Calculated properties

rev-vdW-DF2 predicts that AgCuAl<sub>2</sub>S<sub>4</sub> (I-4) has a formation energy of -0.84 eV atom⁻¹.

r²SCAN+rVV10 predicts that BiSc6Te5 (C2/m) has a formation energy of -1.21 eV atom⁻¹.

HSE06 hybrid DFT predicts that stannite Cu<sub>2</sub>HgGeTe<sub>4</sub> (I-42m) has a formation energy of -0.23 eV atom⁻¹.

HSE06+D3 gives CuC2NH5I (P-1) a formation energy of -0.19 eV atom⁻¹.

r2SCAN meta-GGA predicts that filled skutterudite YFe<sub>4</sub>P<sub>12</sub> has a formation energy of -0.54 eV atom⁻¹.

r2SCAN meta-GGA predicts that PaBe<sub>13</sub> (Fm-3c) has a formation energy of -0.14 eV atom⁻¹.

HSE06 hybrid DFT predicts that K2Pt(CN)4 (Pccn) has a formation energy of -0.22 eV atom⁻¹.

PBE0 gives CaAs<sub>2</sub>O<sub>6</sub> (P-31m) a formation energy of -1.83 eV atom⁻¹.

r²SCAN+U gives BaPdS<sub>2</sub> (Cmcm) a formation energy of -1.44 eV atom⁻¹.

r2SCAN meta-GGA predicts that GdTa<sub>4</sub>O<sub>12</sub> (Pm) has a formation energy of -3.06 eV atom⁻¹.

r²SCAN+rVV10 gives Ba<sub>3</sub>Pb<sub>2</sub>(BO<sub>3</sub>)<sub>3</sub>Cl (C222<sub>1</sub>) a formation energy of -2.65 eV atom⁻¹.

r2SCAN meta-GGA predicts that Sc<sub>2</sub>ZnGa<sub>5</sub> (Pbam) has a formation energy of -0.52 eV atom⁻¹.

r2SCAN meta-GGA gives Co3H (P63/mmc) a formation energy of 0.05 eV atom⁻¹.

r2SCAN meta-GGA gives Hf<sub>2</sub>ZrO (Cc) a formation energy of -1.50 eV atom⁻¹.

r2SCAN meta-GGA gives CaRhAl (Pnma) a formation energy of -0.70 eV atom⁻¹.

r²SCAN0 predicts that Cs<sub>2</sub>LiGa<sub>3</sub>F<sub>12</sub> (R-3m) has a formation energy of -3.14 eV atom⁻¹.